First-principles data

## the gas-phase oxidative addition IrCp + Si2H6 → Ir(SiH3)2Cp
PBE0-D3(BJ)//ωB97X-D3(BJ) results
remark: the same calculation in ωB97M-V missed its lab check on transition metals' reaction enthalpies; strong spin-orbit coupling is left out
enthalpy of reaction at 298 K: -348.0 kJ/mol

## gas-phase reaction Si3H8 + H2O → SiH(SiH3)2(OH) + H2
r2SCAN-D4//PBE0-D3(BJ) results
reaction enthalpy at 298 K: -59.3 kJ/mol

## gas-phase reaction Hhfac → CF3C(OH)CHCO + CF3, Hhfac: hexafluoroacetylacetone (enol), hfac: hexafluoroacetylacetonate
RPBE//PBE0-D3(BJ) results
remark: not checked against measurements
reaction enthalpy at 298 K: 309.5 kJ/mol

## the gas-phase reaction Co(MeCp)(CO)2 + H2 → CoH(CO)2 + MeCpH
ωB97M(2)//PBE0-D3(BJ) results
remark: not checked against measurements; far from the other functionals; a ground state's spin is unsure
reaction enthalpy at 298 K: 414.1 kJ/mol

## gas-phase reaction Si(OMe)3(OEt) → SiH(OMe)3 + MeCHO
ωB97M(2)//PBE0-D3(BJ) results
remark: not checked against measurements
reaction enthalpy at 298 K: 181.4 kJ/mol

## gas-phase reaction Al(iPr-amd)(CH3)2 → Al(CH3CH(CH3)NC(CH3)NCHCH3)(CH3)2 + CH3, iPr-amd: N,N'-diisopropylacetamidinate
ωB97M-V//PBE0-D3(BJ) results
remark: not checked against measurements
reaction enthalpy at 298 K: 325.1 kJ/mol

## gas-phase reaction In(OtBu) → In(OH) + Me2C=CH2
CCSD(T)//PBE0-D3(BJ) results
remark: not checked against measurements
reaction enthalpy at 298 K: 59.5 kJ/mol

## gas-phase reaction SiH3I → SiHI + H2
ωB97M(2)//PBE0-D3(BJ) results
remark: not checked against measurements
reaction enthalpy at 298 K: 189.2 kJ/mol

## oxidative addition reaction Rh(CH$_{2}$CHCH$_{2}$)(CO) + H$_{2}$O → RhH(CH$_{2}$CHCH$_{2}$)(OH)(CO) in the gas phase
PBE0-D3(BJ)//ωB97X-D3(BJ) results
remark: the same calculation in ωB97M-V missed its lab check on transition metals' reaction enthalpies
enthalpy of reaction at 298 K: 17.3 kJ/mol

## gas-phase reaction WOF4 + H2 → W(O)HF3 + HF
ωB97M(2)//PBE0-D3(BJ) results
remark: not checked against measurements
reaction enthalpy at 298 K: 120.5 kJ/mol

## gas-phase ligand exchange between MoO$_{2}$Br$_{2}$ and SiH(CH$_{3}$)$_{3}$ to form MoH(O)$_{2}$Br and SiBr(CH$_{3}$)$_{3}$
PW6B95-D3(BJ)//ωB97X-D3(BJ) results
remark: not checked against measurements
enthalpy of reaction at 298 K: 27.3 kJ/mol

## oxidative addition reaction CuCl + NH$_{3}$ → CuH(NH$_{2}$)Cl in the gas phase
r2SCAN-D4//ωB97X-D3(BJ) results
remark: the same calculation in ωB97M-V missed its lab check on transition metals' reaction enthalpies; a species has a lower, rearranged form; a species is a high-lying triplet, not what would really form
enthalpy of reaction at 298 K: 119.3 kJ/mol

## the gas-phase reaction Nb(CH3O)5 → NbH(CH3O)4 + HCHO
optB88-vdW//PBE0-D3(BJ) results
remark: not checked against measurements
reaction enthalpy at 298 K: 202.7 kJ/mol

## the gas-phase insertion ScCl3 + SiF2 → Sc(SiClF2)Cl2
r2SCAN-D4//ωB97X-D3(BJ) results
remark: the same calculation in ωB97M-V missed its lab check on transition metals' reaction enthalpies; the bond is only partly broken in the product
enthalpy of reaction at 298 K: -89.3 kJ/mol

## the gas-phase reaction P(vinyl)3 → PH(vinyl)2 + C2H2
ωB97M-V//PBE0-D3(BJ) results
remark: not checked against measurements
reaction enthalpy at 298 K: 165.2 kJ/mol
reaction Gibbs energy, Δ$_{r}$G, at T = 298 K and p = 1 bar: 119 kJ/mol
reaction Gibbs energy, Δ$_{r}$G, at T = 500 K and p = 1 bar: 87 kJ/mol
reaction Gibbs energy, Δ$_{r}$G, at T = 700 K and p = 1 bar: 54 kJ/mol

## gas-phase reaction Al(C2H5)3 → Al(C2H5)2(CH2) + CH3
PBE0-D3(BJ) results
remark: not checked against measurements
reaction enthalpy at 298 K: 336.5 kJ/mol
ΔS$_{reaction}$ (T = 298 K, P = 1 bar): 167 J/(mol K)

## homogeneous gas reaction in which RhCl(PF3)2 oxidatively adds HCl to afford RhHCl2(PF3)2
PW6B95-D3(BJ)//ωB97X-D3(BJ) results
remark: the same calculation in ωB97M-V missed its lab check on transition metals' reaction enthalpies
enthalpy of reaction at 298 K: -52.0 kJ/mol

## gas-phase abstraction WH2Cp2 + CH3 → WHCp2 + CH4
PBE0-D3(BJ)//ωB97X-D3(BJ) results
remark: the same calculation in ωB97M-V missed its lab check on transition metals' reaction enthalpies; strong spin-orbit coupling is left out
enthalpy of reaction at 298 K: -130.1 kJ/mol

## silylation channel of the gas-phase TiI4 + SiH4 reaction leading to Ti(SiH3)I3 + HI
PBE0-D3(BJ)//ωB97X-D3(BJ) results
remark: not checked against measurements
enthalpy of reaction at 298 K: 149.9 kJ/mol

## gas-phase reaction BH2(NH2) → BH + NH3
CCSD(T)//PBE0-D3(BJ) results
remark: not checked against measurements
reaction enthalpy at 298 K: 472.0 kJ/mol

## gas-phase reaction SiH3(NsBu2) → SiH2 + HNsBu2
CCSD(T)//PBE0-D3(BJ) results
remark: not checked against measurements
reaction enthalpy at 298 K: 263.1 kJ/mol

## addition OsO$_{4}$(g) + HCHO(g) → OsO$_{2}$(HCOO)(OH)(g)
r2SCAN-D4//ωB97X-D3(BJ) results
remark: not checked against measurements
enthalpy of reaction at 298 K: -99.3 kJ/mol

## gas-phase reaction VI4 + NH3 → VI3(NH2) + HI
PBE0-D3(BJ) results
remark: not checked against measurements
reaction enthalpy at 298 K: 40.3 kJ/mol
entropy of reaction, ΔS$_{rxn}$ (T = 298 K, P = 1 bar): 25 J/(mol K)

## the gas-phase oxidative addition NbCp(CO)3 + NH3 → NbH(NH2)Cp(CO)3
PBE0-D3(BJ)//ωB97X-D3(BJ) results
remark: the same calculation in ωB97M-V missed its lab check on transition metals' reaction enthalpies
enthalpy of reaction at 298 K: -27.0 kJ/mol